1. Mn3Ir (space group P63/mmc): r²SCAN lowest energy change on exchanging the positions of two dissimilar atoms 0.64 eV